r2SCAN predicts that Pd5In (space group C2/m) has an average partial charge on palladium by Bader partitioning of -0.17 e and an average partial charge on indium by Bader partitioning of 0.87 e. r2SCAN gives hexagonal Mg1 Sc1 Zn1 (space group P6₃/mmc, No. 194) an average partial charge on scandium by Bader partitioning of 1.34 e, an average partial charge on magnesium by Bader partitioning of 1.36 e and an average partial charge on zinc by Bader partitioning of -2.70 e. r2SCAN predicts that LiSrGe2 (space group Pnma) has an average partial charge on lithium by Bader partitioning of 0.85 e, an average partial charge on strontium by Bader partitioning of 1.38 e and an average partial charge on germanium by Bader partitioning of -1.12 e. r2SCAN gives monoclinic Ca3 Rh2 Si4 (space group C2/m, No. 12) an average partial charge on calcium by Bader partitioning of 1.36 e, an average partial charge on rhodium by Bader partitioning of -1.35 e and an average partial charge on silicon by Bader partitioning of -0.34 e. r2SCAN predicts that Y3NbN4 (space group Cmmm) has an average partial charge on yttrium by Bader partitioning of 1.87 e, an average partial charge on niobium by Bader partitioning of 2.00 e and an average partial charge on nitrogen by Bader partitioning of -1.90 e. r2SCAN predicts that TiPtCu2 (space group P21/m) has an average partial charge on titanium by Bader partitioning of 1.54 e, an average partial charge on platinum by Bader partitioning of -1.14 e and an average partial charge on copper by Bader partitioning of -0.20 e. r2SCAN gives LaZn11Al (space group C2/m) an average partial charge on lanthanum by Bader partitioning of 1.35 e, an average partial charge on zinc by Bader partitioning of -0.20 e and an average partial charge on aluminum by Bader partitioning of 0.82 e. r2SCAN+rVV10 gives PtAlTe4 (space group C2/m) an average partial charge on platinum by Bader partitioning of -0.40 e, an average partial charge on aluminum by Bader partitioning of 1.89 e and an average partial charge on tellurium by Bader partitioning of -0.37 e. r2SCAN+rVV10 gives Tl3La2BiTe6 (space group C2/m) an average partial charge on thallium by Bader partitioning of 0.48 e, an average partial charge on lanthanum by Bader partitioning of 1.73 e, an average partial charge on bismuth by Bader partitioning of 0.86 e and an average partial charge on tellurium by Bader partitioning of -0.96 e. r2SCAN gives tetragonal Ge4 Ni1 Sr2 Zn3 (space group P-4m2, No. 115) an average partial charge on strontium by Bader partitioning of 1.38 e, an average partial charge on nickel by Bader partitioning of -0.27 e, an average partial charge on zinc by Bader partitioning of 0.01 e and an average partial charge on germanium by Bader partitioning of -0.63 e. r2SCAN gives rhombohedral Fe8 Mg3 Nb1 (space group R3m, No. 160) an average partial charge on magnesium by Bader partitioning of 1.56 e, an average partial charge on niobium by Bader partitioning of 0.70 e and an average partial charge on iron by Bader partitioning of -0.67 e. r2SCAN+rVV10 gives C20H36I2N4NiO2 (space group P-1) an average partial charge on nitrogen by Bader partitioning of -1.33 e, an average partial charge on hydrogen by Bader partitioning of 0.03 e, an average partial charge on nickel by Bader partitioning of 0.54 e, an average partial charge on carbon by Bader partitioning of 0.34 e, an average partial charge on oxygen by Bader partitioning of -1.14 e and an average partial charge on iodine by Bader partitioning of -0.43 e. r2SCAN+rVV10 predicts that Rb2TlBaBr5 (space group Cmc21) has an average partial charge on rubidium by Bader partitioning of 0.86 e, an average partial charge on thallium by Bader partitioning of 0.63 e, an average partial charge on barium by Bader partitioning of 1.55 e and an average partial charge on bromine by Bader partitioning of -0.78 e. r2SCAN+U predicts that Pb3Mn3(TeO6)(PO4)2 (space group P321) has an average partial charge on lead by Bader partitioning of 1.48 e, an average partial charge on manganese by Bader partitioning of 1.54 e, an average partial charge on phosphorus by Bader partitioning of 3.85 e, an average partial charge on tellurium by Bader partitioning of 3.43 e and an average partial charge on oxygen by Bader partitioning of -1.44 e. r2SCAN+U gives trigonal Cl6 Cs1 Li1 Np1 (space group P-31c, No. 163) an average partial charge on cesium by Bader partitioning of 0.91 e, an average partial charge on lithium by Bader partitioning of 0.92 e, an average partial charge on neptunium by Bader partitioning of 2.37 e and an average partial charge on chlorine by Bader partitioning of -0.70 e. r2SCAN+rVV10 gives trigonal Bi2 Br1 Cl1 Te2 (space group P3m1, No. 156) an average partial charge on bismuth by Bader partitioning of 1.03 e, an average partial charge on tellurium by Bader partitioning of -0.40 e, an average partial charge on bromine by Bader partitioning of -0.59 e and an average partial charge on chlorine by Bader partitioning of -0.68 e.